{"compound": "Hf8CN5", "space_group": "P1", "system": "phosphorus incorporated on the nitrogen sublattice (site 4 of 5), sublattice concentration 1/10", "method": "BEEF-vdW", "remark": "doubtful: it includes the strain energy of another functional's geometry", "substitution energy E_sub [eV]": 2.5}
{"compound": "LaY2Pd9 intermetallic", "space_group": "P4/mmm", "system": "scandium incorporated on the yttrium sublattice, sublattice concentration 1/4", "method": "r²SCAN", "substitution energy E_sub [eV]": 0.2}
{"compound": "MgFeBi2O6", "space_group": "R3", "system": "Sb substituting for Bi (site 2 of 2), 1 in 8", "method": "HSE", "remark": "doubtful: the run may have ended in a false, metastable or unconverged electronic or spin state", "substitution energy E_sub [eV]": -3.5}
{"compound": "scandium indium gallium nitride (Sc3InGaN5)", "space_group": "R3m", "system": "tin incorporated on the indium sublattice, sublattice concentration 1/4", "method": "SG4", "remark": "doubtful: it includes the strain energy of another functional's geometry", "substitution energy E_sub [eV]": -0.1}
{"compound": "MoFeIr6 intermetallic", "space_group": "P4/mmm", "system": "niobium incorporated on the molybdenum sublattice, sublattice concentration 1/4", "method": "GGA-PBEsol", "remark": "not the ground state", "substitution energy E_sub [eV]": -1.1}
{"compound": "cobalt palladium silicide (CoPdSi)", "space_group": "P4/nmm", "system": "gallium incorporated on the silicon sublattice, sublattice concentration 1/8", "method": "LDA", "remark": "doubtful: it includes the strain energy of another functional's geometry", "substitution energy E_sub [eV]": 1.6}
{"compound": "TaCoSi", "space_group": "F-43m", "system": "Hf substituting for Ta, 1 in 8", "method": "rVV10", "substitution energy E_sub [eV]": 0.3}
{"compound": "PtPdSn4 intermetallic", "space_group": "P4/mmm", "system": "gold incorporated on the platinum sublattice, sublattice concentration 1/4", "method": "r²SCAN", "substitution energy E_sub [eV]": 1.2}
{"compound": "cubic perovskite KUO3", "system": "titanium incorporated on the uranium sublattice, sublattice concentration 1/7", "method": "r²SCAN", "substitution energy E_sub [eV]": 2.6}
{"compound": "Hf6CN5", "space_group": "R-3", "system": "phosphorus incorporated on the nitrogen sublattice (site 1 of 3), sublattice concentration 1/20", "method": "MACE-MPA-0 (machine-learned potential)", "substitution energy E_sub [eV]": 3.0}
{"compound": "Ti4AuSbN2", "space_group": "P-6m2", "system": "tin incorporated on the antimony sublattice, sublattice concentration 1/4", "method": "r²SCAN", "substitution energy E_sub [eV]": -0.2}
{"compound": "TaRuPt2 intermetallic", "space_group": "P4/mmm", "system": "molybdenum incorporated on the tantalum sublattice, sublattice concentration 1/8", "method": "MACE-MPA-0 (machine-learned potential)", "substitution energy E_sub [eV]": 1.9}
{"compound": "Ta14AuS2", "space_group": "R-3", "system": "Cl substituting for S, 1 in 4", "method": "GGA-PBEsol", "substitution energy E_sub [eV]": 2.4}
{"compound": "LaNiIn", "space_group": "P31m", "system": "Cd substituting for In, 1 in 9", "method": "MACE-MPA-0 (machine-learned potential)", "substitution energy E_sub [eV]": 0.4}
{"compound": "TiMo2Mn intermetallic", "space_group": "F-43m", "system": "nickel incorporated on the manganese sublattice, sublattice concentration 1/8", "method": "mBEEF", "remark": "doubtful: it includes the strain energy of another functional's geometry", "substitution energy E_sub [eV]": -0.7}
{"compound": "rh-In2O3", "system": "beryllium incorporated on the indium sublattice, sublattice concentration 1/12", "method": "MS1", "remark": "doubtful: it includes the strain energy of another functional's geometry", "substitution energy E_sub [eV]": 1.3}